Simulation summary

With mBEEF, we obtain for LaNiO2 (space group P4/mmm, no. 123) a density of states within about 0.2 eV of the Fermi energy of 0.107 states/eV per atom and a near-EF spin polarization of 62.28 %. With r2SCAN, we obtain for TiPdGe (space group P-6m2, no. 187) a density of states within about 0.2 eV of the Fermi energy of 0.449 states/eV per atom, a Fermi velocity averaged over the Fermi surface of 4.076 10⁵ m/s and a total energy with respect to the Pnma structure of 85.62 meV/atom. Calculations on V8Cr (space group I4/mmm, no. 139) (on the lattice of Ti8Cr) with PBEsol yield a density of states within about 0.2 eV of the Fermi energy of 2.024 states/eV per atom. Calculations on MnIn2SnO6 (space group R3, no. 146) (+3% biaxial strain in the (10-10) plane, other dimensions held) with r²SCAN-L yield a density of states within about 0.2 eV of the Fermi energy of 0.218 states/eV per atom, a near-EF spin polarization of 97.06 % and a largest single-site spin moment (m_max) of 4.525 Bohr magnetons.